1. hafnia (No. 14), decohesion between adjacent (101) planes, baddeleyite cell, a < b < c, β = 100°, O/O-terminated cleavage through a 1.10 Å interlayer gap: r2SCAN (remark: on a k-mesh that may miss the band edges) calculated bandgap at a rigid opening displacement of 1.05 Å 4.30 eV, calculated bandgap at a rigid opening displacement of 1.4 Å 3.98 eV, calculated bandgap at a rigid opening displacement of 1.9 Å 3.26 eV, calculated bandgap at a rigid opening displacement of 2.6 Å 2.72 eV, calculated bandgap at a rigid opening displacement of 3.6 Å 2.53 eV
2. barium fluoride (No. 225), fluorite structure, (111)[11-2] shear, other stress components relaxed: HSE06 on r2SCAN geometries (remark: past the first instability in r2SCAN; on a coarse k-mesh that may miss the band edges) bandgap at the r2SCAN peak stress 7.27 eV
3. indium(III) arsenide (No. 216), tensile axis ∥ [210], all other σij = 0: r2SCAN (remark: on a k-mesh that may miss the band edges) calculated E_gap (tensile strain = 25%) 0.00 eV, calculated E_gap (tensile strain = 26.2%) 0.00 eV, calculated E_gap (tensile strain = 27.5%) 0.00 eV
4. SrO (Fm-3m), cleavage on the (210) plane, cut between atomic planes 1.15 Å apart, with Sr and O outermost on both sides: r2SCAN (remark: on a k-mesh that may miss the band edges) calculated bandgap at a rigid opening displacement of 0.15 Å 3.76 eV, calculated bandgap at a rigid opening displacement of 0.3 Å 3.71 eV, calculated bandgap at a rigid opening displacement of 0.45 Å 3.66 eV, calculated bandgap at a rigid opening displacement of 0.6 Å 3.62 eV, calculated bandgap at a rigid opening displacement of 0.8 Å 3.55 eV, calculated bandgap at a rigid opening displacement of 1.05 Å 3.47 eV
5. gallium(III) nitride (No. 186), (10-10) cleavage with H occupying interstitial sites on the fracture plane, wurtzite phase, H areal density 12.09 per nm² (2 per in-plane primitive cell), no net charge, separated between atomic layers spaced 1.84 Å, Ga and N both outermost on each face, H incorporated before fracture: r2SCAN (remark: the guests' form in the crystal is probably only metastable; on a k-mesh that may miss the band edges) calculated band gap including any defect levels 1.83 eV
6. chromium disilicide (No. 180), C40 structure, (11-21)[1-100] shear, all other stress components relaxed: r2SCAN (remark: on a k-mesh that may miss the band edges) calculated Eg at 17.5% strain in shear 0.30 eV, calculated Eg at 21% strain in shear 0.12 eV, calculated Eg at 24.5% strain in shear 0.00 eV, calculated Eg at 28% strain in shear 0.00 eV
7. silicon carbide (No. 216), stretched along [100] with all other stress components relaxed to a constant 2 GPa hydrostatic tension, stress and strain in excess of their hydrostatic values: HSE06 on r2SCAN geometries (remark: on a coarse k-mesh that may miss the band edges) bandgap at the r2SCAN peak stress 0.17 eV
8. silicon dioxide (No. 152), decohesion between adjacent (01-12) planes, α-quartz, O/Si termination pair, cut between layers 0.23 Å apart: r2SCAN (remark: the indices depend on the axes' setting, which may be turned 180° about c from the usual one; on a k-mesh that may miss the band edges) calculated bandgap at a rigid opening displacement of 1.4 Å 0.18 eV, calculated bandgap at a rigid opening displacement of 1.9 Å 0.00 eV, calculated bandgap at a rigid opening displacement of 2.6 Å 0.06 eV, calculated bandgap at a rigid opening displacement of 3.6 Å 0.10 eV
9. BAs (F-43m), in hydrostatic tension: r2SCAN (remark: on a coarse k-mesh that may miss the band edges) bandgap at the r2SCAN peak stress 0.00 eV
10. cerium dioxide (No. 225), fluorite structure, (001)[100] shear, other stress components relaxed: r2SCAN (remark: on a k-mesh that may miss the band edges) calculated Eg at 17.5% strain in shear 2.15 eV, calculated Eg at 21% strain in shear 2.13 eV, calculated Eg at 24.5% strain in shear 2.10 eV
11. germanium(IV) nitride (No. 176), β-Si3N4-type phase, (01-10)[0001] slip system, shear with all other strains free to relax: r2SCAN (remark: on a k-mesh that may miss the band edges) calculated Eg at 0% strain in shear 2.56 eV, calculated Eg at 1.4% strain in shear 2.55 eV, calculated Eg at 3.5% strain in shear 2.54 eV, calculated Eg at 7% strain in shear 2.51 eV, calculated Eg at 10.5% strain in shear 2.46 eV, calculated Eg at 14% strain in shear 2.40 eV
12. AlN (P63mc), cleavage through a sheet of Si on Al sites in the (10-10) plane, wurtzite structure, 1.62 Si per nm² or 1 per 4 primitive cells of the plane, neutral cell, cut between atomic planes 1.79 Å apart, with Al and N outermost on both sides: r2SCAN (remark: on a k-mesh that may miss the band edges) calculated bandgap at a rigid opening displacement of 0.25 Å 0.00 eV, calculated bandgap at a rigid opening displacement of 0.4 Å 0.00 eV, calculated bandgap at a rigid opening displacement of 0.45 Å 0.00 eV, calculated bandgap at a rigid opening displacement of 0.65 Å 0.00 eV, calculated bandgap at a rigid opening displacement of 0.9 Å 0.00 eV, calculated bandgap at a rigid opening displacement of 1.4 Å 0.26 eV
13. germanium (No. 227), ordered alloy with titanium at a site fraction x = 1/16 on the germanium sublattice, Ge15Ti (F-43m), uncharged cell, pure shear stress on (111) along [11-2], other stresses zero: r2SCAN (remark: on a k-mesh that may miss the band edges) calculated energy gap between the highest occupied and lowest unoccupied states at 0% shear strain (vanishing if the guest species supplies carriers) 0.43 eV, calculated energy gap between the highest occupied and lowest unoccupied states at 1.4% shear strain (vanishing if the guest species supplies carriers) 0.36 eV, calculated energy gap between the highest occupied and lowest unoccupied states at 3.5% shear strain (vanishing if the guest species supplies carriers) 0.25 eV, calculated energy gap between the highest occupied and lowest unoccupied states at 7% shear strain (vanishing if the guest species supplies carriers) 0.07 eV, calculated energy gap between the highest occupied and lowest unoccupied states at 10.5% shear strain (vanishing if the guest species supplies carriers) 0.02 eV, calculated energy gap between the highest occupied and lowest unoccupied states at 14% shear strain (vanishing if the guest species supplies carriers) 0.00 eV
14. indium(III) nitride (No. 186), WZ, (0001)[2-1-10] shear loading, other σij = 0: HSE06 on r2SCAN geometries (remark: on a coarse k-mesh that may miss the band edges) bandgap at the r2SCAN peak stress 0.10 eV
15. gallium antimonide (No. 216), pure shear stress on the (001) plane in the [100] direction: HSE06 on r2SCAN geometries (remark: on a coarse k-mesh that may miss the band edges) bandgap at the r2SCAN peak stress 0.00 eV
16. InP (F-43m), ordered alloy with S on 1 of 8 P sites, neutral In8P7S cell of symmetry F-43m, in tension along [111], other stresses relaxed: r2SCAN (remark: on a coarse k-mesh that may miss the band edges) Eg at the highest stress reached in r2SCAN (highest filled to lowest empty state, 0 if the impurity supplies carriers) 0.00 eV
17. cadmium sulphide (No. 186), wurtzite phase, under uniaxial tensile stress in the [10-10] direction: HSE06 on r2SCAN geometries (remark: on a coarse k-mesh that may miss the band edges) bandgap at the r2SCAN peak stress 1.44 eV
18. LiF (Fm-3m), in shear on (001) along [110], other stresses relaxed: r2SCAN (remark: on a coarse k-mesh that may miss the band edges) bandgap at the r2SCAN peak stress 9.38 eV
19. beryllium selenide (No. 216), decohesion between adjacent (111) planes, cleaved between atomic layers 2.24 Å apart, one surface Be-terminated and the other Se-terminated: r2SCAN (remark: on a k-mesh that may miss the band edges) calculated bandgap at a rigid opening displacement of 0.15 Å 3.08 eV, calculated bandgap at a rigid opening displacement of 0.3 Å 2.90 eV, calculated bandgap at a rigid opening displacement of 0.45 Å 2.64 eV, calculated bandgap at a rigid opening displacement of 0.6 Å 2.34 eV, calculated bandgap at a rigid opening displacement of 0.65 Å 2.23 eV, calculated bandgap at a rigid opening displacement of 0.8 Å 1.90 eV